Simulation summary

rev-vdW-DF2 gives the reaction AlH2(N(CH3)2)* → AlH(N(CH3)2)* + H* on Al/Cu-terminated η2-CuAl(001) (axes b < c < a) a Al-H distance in the transition state (breaking bond) of 2.65 Å, a magnitude of the transition state's imaginary frequency (rigid slab) of 375 cm-1 and a zero-point correction to the forward barrier of -0.06 eV.